Calculated properties

a single W adatom on Mo(110) with Ag in a quarter of its top layer | r2SCAN+rVV10 (remark: the added element's arrangement is assumed) | nearest-neighbor Mo distance at the saddle point of the minimum-barrier hop: 2.30 Å | elevation above the unadsorbed surface's outermost atom at the activated state of the easiest hop: 1.18 Å | Bader partial charge at the lowest-barrier hop's transition state: 0.00 e | magnitude of the Hirshfeld atomic spin population N↑ − N↓ of the adatom at the easiest hop's saddle point: 0.00 Bohr magnetons